{"formula": "monoclinic magnesium cadmium mercury selenide (MgCdHgSe3)", "sg": "Cm, no. 8", "xc": "PBEsol", "bulk modulus [GPa]": 50}
{"formula": "orthorhombic Sc4Pd4AgAu3 intermetallic", "sg": "Imm2, no. 44", "xc": "PET-MAD-S 1.6 (machine-learned potential)", "bulk modulus [GPa]": 110}
{"formula": "orthorhombic Au2Cd intermetallic", "sg": "Immm, no. 71", "xc": "r²SCAN", "bulk modulus [GPa]": 120}
{"formula": "monoclinic AgHfO5P", "sg": "C2/c, no. 15", "xc": "HISS", "bulk modulus [GPa]": 109}
{"formula": "orthorhombic cesium barium bromide (CsBaBr3)", "sg": "Pnma, no. 62", "xc": "HISS", "bulk modulus [GPa]": 14}
{"formula": "monoclinic CaNP", "sg": "P21/m, no. 11", "xc": "r²SCAN", "bulk modulus [GPa]": 78}
{"formula": "monoclinic Sc6Ni2RuIr3 intermetallic", "sg": "C2/m, no. 12", "xc": "PBEsol", "remark": "doubtful: it relaxed to a cell whose proportions differ from the given one's by over 8%", "bulk modulus [GPa]": 157}
{"formula": "tetragonal BaCdIn3 intermetallic", "sg": "I-4m2, no. 119", "xc": "PBEsol", "bulk modulus [GPa]": 42}
{"formula": "orthorhombic Cu2Se3Si", "sg": "Imm2, no. 44", "xc": "PBEsol", "bulk modulus [GPa]": 76}
{"formula": "tetragonal magnesium tin nitride (MgSnN2)", "sg": "I41/amd, no. 141", "xc": "HSE06", "bulk modulus [GPa]": 177}
{"formula": "orthorhombic CrMo2Co6Zn3 intermetallic", "sg": "Cmmm, no. 65", "xc": "SevenNet-l3i5 (machine-learned potential)", "bulk modulus [GPa]": 193}
{"formula": "orthorhombic Al4AsP2Sb", "sg": "Amm2, no. 38", "xc": "PBEsol", "bulk modulus [GPa]": 73}